DFT results

At the HSE06 on r2SCAN geometries level, an O atom (bonded to 2 In, 1 Ga and 1 Zn; 3.39 Å from the defect) at interstitial H (charge +1; as a hydroxyl; nearest metals Zn at 2.4 Å, In at 2.6 Å, In at 2.9 Å, In at 3.1 Å and Ga at 3.2 Å) in low-density non-crystalline InGaZnO4 (mass density 5.24 g/cm³) (remark: such values missed their lab check; a learned potential made the glass) shows a ¹⁷O quadrupolar coupling constant C_Q of -3.60 MHz.